## the reaction Ta(NH)Br4* → TaBr4* + NH* on N-terminated ε-TaN(10-11)
rev-vdW-DF2 results
remark: this method puts whole depositions too far uphill
ΔE_rxn (species adsorbed separately): -0.56 eV

## SiH4 on α-cristobalite SiO2(101) with 2.4 trimethylsiloxy and 2.4 OH groups per nm², coverage 0.61 per nm², intact
ωB97M-V//r2SCAN+rVV10 results
remark: not checked against measurements; one of several forms of this termination
ΔE_ads (negative means binding): -0.34 eV

## alpha-Al2O3 (R-3c), Se on O's site, charge 0
r²SCAN results
remark: such values missed their lab check
initial-state O 1s core-level binding-energy shift relative to the perfect crystal, averaged over 2 atoms 2.7 Å from the defect center: -0.27 eV
oxygen 1s initial-state chemical shift in binding energy, referenced to the perfect lattice and averaged over the 2 atoms in the lower-valued of 2 distinct sets lying 2.8 Å from the centre of the defect: -0.22 eV
mean O 1s BE shift vs. defect-free bulk in the initial-state approximation (4 atoms 2.8 Å from the defect centre, higher-valued of 2 groups at this distance): -0.03 eV
initial-state O 1s core-level binding-energy shift relative to the perfect crystal, averaged over 2 atoms 2.9 Å from the defect center: 0.01 eV
O 1s binding energy shift relative to defect-free bulk in the initial-state approximation (single atom 3.0 Å from the defect centre): 0.04 eV
initial-state O 1s core-level binding-energy shift relative to the perfect crystal, averaged over 2 atoms 3.9 Å from the defect center: 0.33 eV

## Ga-P bond oxidation in an aqueous medium with HO2⁻ as the oxidant (GaP represented by a Ga(OH)2(H2O)-PH2 cluster), 3 further explicit waters, etchant at 1 mol/L, multistep oxidation
PBE0-D3(BJ)/SMD//B3LYP-D4 results
remark: this method missed its lab check; includes the metal's uptake of water; the metal may hold too few waters
free energy of the pre-reaction complex with respect to the isolated reactants at 25 °C: -50.4 kJ/mol
Gibbs energy of the first transition state relative to the separated reactants (P-O forms and O-O breaks, 25 °C): 38.3 kJ/mol
Gibbs energy of the first intermediate relative to the separated reactants (with the bond whole and no new group other than water on the metal after the oxidant has split, 25 °C): -308.2 kJ/mol
TS2 free energy vs. free reactants (2 H transfers, 25 °C): -311.3 kJ/mol
Gibbs energy of the second intermediate relative to the separated reactants (with the bond whole and no new group other than water on the metal after the oxidant has split, 25 °C): -376.4 kJ/mol
Gibbs energy of the third transition state relative to the separated reactants (Ga-O forms, Ga-P breaks and 2 H transfers, 25 °C): -315.1 kJ/mol

## h-BN-like bulk Al0.75Sc0.25N (layers kept flat) with 8.33% cation-site Zn and 8.33% anion-site O substitution, stress-free, one quasi-random Al32Sc12Zn4N44O4 cell
HSE06 on r2SCAN+rVV10 geometries results
remark: this method missed its lab check
calculated electronic band gap (counting any defect levels): 3.07 eV

## Mo(PF3)6(g) + 2 SiCl4(g) + 4 H2(g) → MoSi2(s) + 6 PF3(g) + 8 HCl(g)
RPBE//rev-vdW-DF2 results
remark: this method missed its lab check, putting depositions too far uphill
electronic reaction energy ΔEr: 5.95 eV
free energy change of the reaction at 200 °C, 1 bar of each gas: 0.01 eV
free energy change of the reaction at 300 °C, 1 bar of each gas: -1.14 eV
free energy change of the reaction at 400 °C, 1 bar of each gas: -2.27 eV

## PdPb2 (I4/mcm), r2SCAN structure
r2SCAN + SOC + Boltzmann transport with a constant mean free path results
remark: the same calculation in r2SCAN missed its lab check
apparent carrier concentration from the magnitude of the mean Hall coefficient at 295 K: 9.76 ×10²² cm⁻³
Hall mobility at 295 K divided by the mean free path in nm: 0.448 cm² V⁻¹ s⁻¹

## decomposition of AlH(CH3)2* to Al(CH3)2* + H* on the Al/Ni termination of NiAl(110) in the presence of preadsorbed aluminum (12.8 atoms/nm²), 0.94 nm² cell
RPBE//rev-vdW-DF2 results
remark: this method puts whole depositions too far uphill; an adsorbed state may be short-lived
ΔE_rxn (species adsorbed separately): 0.30 eV

## dissociative electron ionisation of an isolated TiCl2I molecule giving neutral TiClI, Cl⁺ and 2 outgoing electrons
PBE0-D3(BJ)//ωB97X-D3(BJ) results
remark: not checked against measurements
thermochemical threshold at 0 K: 17.38 eV

## product complex of the gas-phase abstraction MoH2Cp2 + H → MoHCp2 + H2, doublet
ωB97X-D3(BJ) results
length of the Mo–H bond that is cleaved in the reaction: 3.41 angstrom
MBO(Mo–H) for the bond broken during the reaction: 0.02
hydrogen–hydrogen distance for the bond formed by the reaction: 0.76 angstrom
H–H Mayer bond order (bond formed in the reaction): 0.97

## the second intermediate in the aqueous cleavage of the Si-O bond of Si(OSiH3)(CH3)2-OSiH3 (a cluster model of a low-k organosilicate) by water, 3 further explicit waters, in pure water, associative path; at this point: adduct
ωB97M-V/SMD//B3LYP-D4 results
WBI of the Si–O bond to the leaving group: 0.44
IAO charge on the central Si atom: 1.63 e
IAO charge on the leaving O: -1.02 e

## bare monoclinic HfO2(-111), surface Hf atom (bonded to 6 O, and to O of the adsorbate; 1.3 Å below the adsorbate-free surface's top heavy atom; one of 2 alike) beside intact adsorbed HCOOH, coverage 0.76 per nm²
PBEsol ΔSCF on r2SCAN+rVV10 geometries results
remark: its lab check passed, but had no case like this; at best metastable, as a reacted form is lower; less sure for a transition metal in a compound
Hf 4f7/2 core-level shift with respect to the substrate line: 0.05 eV

## CH3CH2C adsorbed on the Mo (110) facet
r2SCAN+rVV10//rev-vdW-DF2 results
remark: the same calculation in rev-vdW-DF2 missed its lab check
E_form using CH4 gas and H2 gas as references: 1.37 eV

## elemental silicon (Fd-3m), Fe_Si at the 90° Shockley partial, Burgers vector 1/6⟨112⟩, line along ⟨110⟩, glide plane (111), core structure: glide set, with the double-period reconstruction, one defect per 15.4 Å of line
r²SCAN results
remark: this method missed its lab check
segregation energy to the dislocation with EF at VBM + 0.07 eV, sign chosen so that positive means attraction: 0.97 eV
segregation energy to the dislocation with EF at VBM + 0.59 eV, sign chosen so that positive means attraction: 0.95 eV

## W(CH3)Br* → WBr* + CH3* on W(110)
RPBE//rev-vdW-DF2 results
transition-state energy relative to the adsorbed reactant: 0.96 eV

## AlPd (P213), Pd_Al
r2SCAN + dilute-defect thermodynamics results
remark: not checked against measurements
effective defect formation energy in the stoichiometric compound at low temperature: 1.58 eV

## the reaction SiFN(CH3)2* → N(CH3)2* + SiF* on Si-terminated C49-TiSi2(021) (axes a < c < b)
optB88-vdW//rev-vdW-DF2 results
remark: the same calculation in rev-vdW-DF2 missed its lab check
transition-state energy relative to the adsorbed reactant: 0.29 eV

## H interstitial in amorphous In-Ga-Zn-O (In:Ga:Zn = 1:1:4), mean over sites
HISS results
remark: a learned potential made the glass; not checked against measurements; leaves out levels buried in the valence band, so may be too shallow; some of its traps are shallow in r2SCAN, and may ionise in a larger cell
filled Kohn-Sham defect level relative to the conduction band minimum (charge -1, as a hydroxyl beside two trapped electrons): -1.34 eV

## B6Os8Y3 (Fmmm), r2SCAN structure, axes a < b < c
HSE06 + Boltzmann transport with a constant relaxation time results
remark: the same calculation in r2SCAN missed its lab check on Hall coefficients for a constant mean free path
295 K ordinary Hall coeff. (low field, B along a, − for electrons, + for holes): 2.52 ×10⁻¹⁰ m³/C
295 K ordinary Hall coeff. (low field, B along b, − for electrons, + for holes): 9.79 ×10⁻¹⁰ m³/C
low-field ordinary Hall coeff. (295 K, B ∥ c, n-type negative): -4.52 ×10⁻¹⁰ m³/C
orientation-averaged normal Hall coefficient at 295 K (low field, negative for n-type conduction): 2.60 ×10⁻¹⁰ m³/C

## the gas-phase dissociative electron attachment e⁻ + Pd(allyl) → Pd⁻ + allyl
CCSD(T)//ωB97X-D3(BJ) results
remark: not checked against measurements
thermochemical threshold at 0 K: 1.22 eV

## SiH3N(CH3)2 adsorbed on Si-terminated CoSi2(111)
rev-vdW-DF2 results
ZPE change on adsorption: 0.06 eV
net Bader charge of the adsorbate: -0.05 e
ΔΦ_ads at an area of 1.12 nm² per adsorbate: -1.12 eV
highest harmonic wavenumber of the adsorbate: 3029 cm⁻¹

## W interstitial in a-WSi2, relaxed from the largest voids, mean over sites
PBEsol on r2SCAN geometries results
remark: not checked against measurements; a learned potential made the glass; the glass settled further at some sites
dissolution energy relative to bulk W: 0.04 eV

## pre-reactive complex for the protonolysis reaction TaBr5 + HCOOH → Ta(HCOO)Br4 + HBr in the gas phase, singlet
PW6B95-D3(BJ)//ωB97X-D3(BJ) results
remark: not checked against measurements
H − H(separated reactants) at 298 K: -78.0 kJ/mol

## hydroxylated ZrO2(-111) in the monoclinic phase, with 4.5 bridging OH/nm², HfCl4 adsorbed on a full inhibitor layer of butanal (bound by butanal + H* → C4H9O*; 3.0 per nm²), 1.33 nm² cell, gas at 10 Pa
transition-state theory on HSE06-D3(BJ)//r2SCAN+rVV10 results
remark: not checked against measurements; with estimated vibrations
log10(equilibrium coverage) of the molecularly adsorbed species at 250 °C, as a fraction of sites and with reactions neglected: 0.0